Simulation summary

With AM05, we obtain for tetragonal Pb4S2SeTe in I-4m2, No. 119 a mean atomic volume of 28.6 A^3/atom.

Calculations on hexagonal LaLuNi6Cu4 in P6/mmm, No. 191 with MACE-MPA-0 (machine-learned potential) yield a modulus of rigidity (Hill average) of 57.32 GPa, a VRH Young's modulus of 148.2 GPa, an elastic tensor component C11 of 188.4 GPa, an elastic tensor component C12 of 87.71 GPa, an elastic tensor component C13 of 70.68 GPa and an elastic tensor component C33 of 238.8 GPa.

Calculations on trigonal HgZn3S3Se in P3m1, No. 156 with HLE16 yield a ⟨ε∞⟩ of 5.061 and a polarization-averaged long-wavelength refractive index of 2.250.

Calculations on tetragonal LaCuOTe in P4/nmm, No. 129 with r2SCAN meta-GGA yield a mean atomic volume of 20.4 A^3/atom.

With r2SCAN+D3(BJ), we obtain for trigonal GaAsSiTe in P3m1, No. 156 a formation energy from the elements of -0.17 eV atom⁻¹.

Calculations on rhombohedral MgCd3S2Se2 in R3m, No. 160 (6 GPa) with DFT-LDA yield a theoretical band gap Eg of 0.85 eV.

Calculations on orthorhombic La4Ga2Al4SnGe in Imm2, No. 44 with r2SCAN meta-GGA yield a theoretical density of 5.510 g/cm^3, a nearest-neighbor distance averaged over all atoms of 2.785 angstrom, a lattice parameter along the a axis of 4.383 angstrom, a b-axis lattice constant of 17.97 angstrom, a cell parameter along the c axis of 7.606 angstrom and an avg. distance from Ge to its 3 NNs of 2.466 angstrom.

With r2SCAN meta-GGA, we obtain for trigonal Mo2Ru3Ni in P3m1, No. 156 (under +0.75% shear between [11-20] and [1-100]) a lowest Γ-point phonon frequency excluding acoustic modes (imaginary reported as negative) of 62.85 cm^-1.

With TM, we obtain for NbZr2CN2 in Imm2 a formation energy from the elements of -1.41 eV atom⁻¹.

Calculations on ZrVRu2 in P4/mmm with LDA (VWN) (remark: doubtful: it includes the strain energy of another functional's geometry) yield a formation energy referenced to the Pm-3m phases of VRu and ZrRu of 123.3 meV/atom.

With DFT (PBEsol), we obtain for CaZnP in C2/m (+2% uniaxial strain along [010]) a strain-induced change in total energy of 1.787 meV/atom and a stress along the uniaxial loading direction (positive for tension) of 1.355 GPa.

With MS-PBEl, we obtain for tetragonal W2IrNi in P4/mmm, No. 123 a formation energy from the elements of -0.07 eV atom⁻¹.

Calculations on tetragonal AgAuZnCl4 in I-4, No. 82 with r2SCAN meta-GGA (remark: doubtful: the cell and its end members may not have kept one structure) yield a formation energy referenced to the I-4 phases of Ag2ZnCl4 and Au2ZnCl4 of -0.960 meV/atom.

With MS-B86bl, we obtain for rhombohedral CsOsF6 in R-3m, No. 166 (fixed FrOsF6 cell) a net spin moment of 0.38 Bohr magnetons per atom.

With MACE-MPA-0 (machine-learned potential), we obtain for MnCo3Ga4 in P4/mmm a lowest Γ-point phonon frequency excluding acoustic modes (imaginary reported as negative) of 81.85 cm^-1.

Calculations on orthorhombic La2NiZn in Amm2, No. 38 ((001)-plane biaxial strain: +1.5%) with DFT (PBEsol) yield a near-Fermi-level density of states (DOS, window half-width ≈ 0.2 eV) of 1.037 states/eV per atom, a Fermi velocity averaged over the Fermi surface of 2.332 10⁵ m/s, a strain-induced change in total energy of 1.725 meV/atom and an avg. in-plane stress (+ = tension) of 0.862 GPa.

With HSE06 hybrid DFT, we obtain for tetragonal LuTi2Ga4 in I4/mmm, No. 139 (uniaxial ε_[001] = +3.6%, ε⊥ = 0) a lowest Γ-point phonon frequency excluding acoustic modes (imaginary reported as negative) of 64.80 cm^-1.

With DFT-LDA, we obtain for Zr2CN4 in P-3m1 a mean atomic volume of 12.0 A^3/atom.

Calculations on tetragonal Ca3Ag2Al in P4/mmm, No. 123 with DFT (PBEsol) yield a formation energy from the elements of -0.26 eV atom⁻¹.

With r2SCAN meta-GGA, we obtain for Cd5OS4 in I-4m2 a lowest Γ-point phonon frequency excluding acoustic modes (imaginary reported as negative) of 38.04 cm^-1.

With CHGNet 0.3.0 (machine-learned potential), we obtain for cubic antiperovskite Ca3SnO a lowest Γ-point phonon frequency excluding acoustic modes (imaginary reported as negative) of -184.7 cm^-1.

Calculations on rhombohedral GaAlNP in R3m, No. 160 ((0001)-plane biaxial strain: +0.5%) with TM yield a strain-induced change in total energy of 0.416 meV/atom and an avg. in-plane stress (+ = tension) of 1.090 GPa.

Calculations on trigonal CaScNi2Ga2 in P-3m1, No. 164 with r2SCAN meta-GGA yield a theoretical band gap Eg of 0.00 eV.

Calculations on Sn5S2Se3 in R-3m with PET-OMAD-S (machine-learned potential) yield a mean atomic volume of 25.2 A^3/atom.